Computed values

formula; symmetry; theory; result
NdTbCu2O2Te2; P4mm; r2SCAN; "electron density of states mass 2.7 m_e; effective density of conduction states at 300 K 1.1e+20 per cm³; distance to the next conduction band 0.07 eV; hole mass 0.56 m_e; hole density of states mass 2.4 m_e; effective density of valence states at 300 K 9.2e+19 per cm³"
IrMgRhY; F-43m; r2SCAN; "plasma frequency 6.16 eV; rms Fermi velocity 7.42 ×10⁵ m/s; resistivity times mean free path 9.85 ×10⁻¹⁶ Ω m²"
NbTe3; Cmcm; r2SCAN+rVV10; "mean Bader charge (Nb) 1.24 e; mean Bader charge (Te) -0.41 e"
LaN2OTa; Fmmm; r2SCAN; "electrons per atom (filled shells, O 2p) 4.8; band centre from the valence band top (filled shells, O 2p) -4.78 eV; electrons per atom (filled shells, N 2p) 4.1; band centre from the valence band top (filled shells, N 2p) -2.41 eV"
Zr5CoPb3; P63/mcm; r2SCAN; "nearest neighbours (Zr–Co) 2.61 Å; nearest neighbours (Zr–Zr) 2.95 Å; nearest neighbours (Zr–Pb) 3.03 Å"
C3S6Ta6Ti; C2/m; r2SCAN; elastic constant (C46) -7.7 GPa
AsBi3Y4; Cmmm; r2SCAN+rVV10; "absorption of a small sphere in water (400 to 700 nm) 11 μm²/μm³; absorption of a small sphere in water (700 to 1350 nm) 4.6 μm²/μm³"
Ba6PtAu2P; R3; r2SCAN; "electrons per atom (filled shells, P 3p) 5.0; band centre from the Fermi level (filled shells, P 3p) -1.72 eV"
N6Zn; C2; r2SCAN shifted to the HSE06 gap; "onset of direct absorption at 1 per μm 5.25 eV; calculated onset above band gap 0.26 eV; onset of direct absorption at 10 per μm 5.35 eV; direct absorption at 589 nm 0.00 per μm; efficiency of an ideal solar cell 0.5 μm thick by direct absorption 0.0 %"
AlHfIr2; P4/mmm; r2SCAN; "colour CIELAB (L*) 72; colour CIELAB (a*) -1; colour CIELAB (b*) -5; colour CIELAB (C*) 5"
ErRhSn; P-62m; r2SCAN; "shear modulus 47.9 GPa; Young's modulus 127 GPa; Poisson ratio 0.32; density 10.6 g/cm³; hydrostatic bulk modulus 120 GPa; universal anisotropy index 0.46"
BaSn2Sr; Pmc21; r2SCAN; calculated band gap 0.00 eV